Simulation summary

According to PBEsol, CrFe3Te4 (P-43m) (-2% biaxial strain in the (001) plane) has a mean density of states in a window of roughly ±0.2 eV centred on E_F of 1.309 states/eV per atom, a spin polarisation in the vicinity of the Fermi level of -43.14 %, a maximum local spin moment of 2.108 μB, a magnetocrystalline anisotropy per atom (positive favours an easy axis over an easy plane) of 0.032 meV/atom, a K_u of 0.232 MJ/m³ and an orbital moment of the most magnetic element of 0.126 μB.

According to r2SCAN, NiCu4Ag2In2 (C2/m) has a mean density of states in a window of roughly ±0.2 eV centred on E_F of 0.349 states/eV per atom.

At the LDA level, copper dialuminide (I4/mmm) shows a mean density of states in a window of roughly ±0.2 eV centred on E_F of 0.331 states/eV per atom and a ⟨v_F⟩ of 11.76 10⁵ m/s.

At the LDA level, Pt2FeCo (Imm2) shows a mean density of states in a window of roughly ±0.2 eV centred on E_F of 1.115 states/eV per atom, a ⟨v_F⟩ of 2.440 10⁵ m/s, a spin polarisation in the vicinity of the Fermi level of -45.60 %, a maximum local spin moment of 2.790 μB, a magnetocrystalline anisotropy per atom (positive favours an easy axis over an easy plane) of -0.685 meV/atom and a K_u of -8.515 MJ/m³.

At the MS2 level, PdCu8 (I4/mmm) (remark: doubtful: the k-mesh, or the interpolation on it, may be too coarse) shows a mean density of states in a window of roughly ±0.2 eV centred on E_F of 0.299 states/eV per atom.

According to PBEsol, Eu3SnSeTe3 (R3m) has a mean density of states in a window of roughly ±0.2 eV centred on E_F of 1.371 states/eV per atom, a spin polarisation in the vicinity of the Fermi level of 98.05 % and a maximum local spin moment of 6.872 μB.

According to PBEsol, ordered Mg1.5Hg0.5Ag (P4/mmm) has a mean density of states in a window of roughly ±0.2 eV centred on E_F of 0.295 states/eV per atom.

At the rSCAN level, ordered HgW0.5Mo0.5N2 (P-6m2) shows a mean density of states in a window of roughly ±0.2 eV centred on E_F of 0.404 states/eV per atom.

According to rev-vdW-DF2, Zr5Au3 (P4/mmm) has a mean density of states in a window of roughly ±0.2 eV centred on E_F of 0.772 states/eV per atom.

According to r2SCAN, Co3FeNi2 (P3m1) has a mean density of states in a window of roughly ±0.2 eV centred on E_F of 0.843 states/eV per atom, a spin polarisation in the vicinity of the Fermi level of -68.91 % and a maximum local spin moment of 2.700 μB.

At the PBEsol+SOC level, NbRh (Cmmm) shows a mean density of states in a window of roughly ±0.2 eV centred on E_F of 0.925 states/eV per atom and a ⟨v_F⟩ of 3.826 10⁵ m/s.

At the PBEsol level, TaWIr3Co3 (Amm2) shows a mean density of states in a window of roughly ±0.2 eV centred on E_F of 0.683 states/eV per atom, a spin polarisation in the vicinity of the Fermi level of 3.55 % and a maximum local spin moment of 0.163 μB.

According to HSE06, CoPdB2 (Pmc21) (on the lattice of CoNiB2) has a mean density of states in a window of roughly ±0.2 eV centred on E_F of 0.342 states/eV per atom.

At the LDA level, AlTi (C2/m) shows a mean density of states in a window of roughly ±0.2 eV centred on E_F of 1.020 states/eV per atom.

At the rVV10 level, HfTe (P4/nmm) (+3.6% biaxial strain in the (001) plane, other dimensions held) shows a mean density of states in a window of roughly ±0.2 eV centred on E_F of 0.755 states/eV per atom, a strain energy per atom of 41.69 meV/atom and a ⟨σ_∥⟩ (tension positive) of 6.623 GPa.

According to PBEsol, Sc4PtInAlGa (R3m) has a mean density of states in a window of roughly ±0.2 eV centred on E_F of 0.582 states/eV per atom.

According to rVV10, 1T-palladium diselenide (started as octahedral (1T)) has a mean density of states in a window of roughly ±0.2 eV centred on E_F of 0.439 states/eV per atom, a ⟨v_F⟩ of 5.291 10⁵ m/s and an energy difference ΔE with respect to the Pnnm phase of -28.44 meV/atom.

According to LDA, Au2In2Bi (P-3m1) (remark: doubtful: the k-mesh, or the interpolation on it, may be too coarse) has a mean density of states in a window of roughly ±0.2 eV centred on E_F of 0.410 states/eV per atom.

According to LDA, YCo (Cmcm) (-2% uniaxial strain along [100]) has a mean density of states in a window of roughly ±0.2 eV centred on E_F of 1.023 states/eV per atom and a ⟨v_F⟩ of 1.713 10⁵ m/s.

At the PBEsol level, CaSiSe3 (Pm-3m) shows a mean density of states in a window of roughly ±0.2 eV centred on E_F of 0.423 states/eV per atom, a polycrystalline shear modulus in the Voigt-Reuss-Hill approximation of 27.24 GPa, a Young's modulus (Voigt–Reuss–Hill average) of 71.40 GPa, a c11 of 117.1 GPa, a c12 of 35.67 GPa and a c44 of 20.70 GPa.

At the TPSS level, CaAgTe2 (P4/mmm) shows a mean density of states in a window of roughly ±0.2 eV centred on E_F of 0.507 states/eV per atom and a ⟨v_F⟩ of 5.137 10⁵ m/s.

According to LDA (VWN), Mg2InN (R-3m) has a mean density of states in a window of roughly ±0.2 eV centred on E_F of 0.229 states/eV per atom and a ⟨v_F⟩ of 6.660 10⁵ m/s.

At the AM05 level, Co2NbGe2 (P4/mbm) (remark: doubtful) shows a mean density of states in a window of roughly ±0.2 eV centred on E_F of 0.812 states/eV per atom.

According to OFR2, Cu2VSeO3 (Cm) has a mean density of states in a window of roughly ±0.2 eV centred on E_F of 0.293 states/eV per atom, a spin polarisation in the vicinity of the Fermi level of -47.04 % and a maximum local spin moment of 0.271 μB.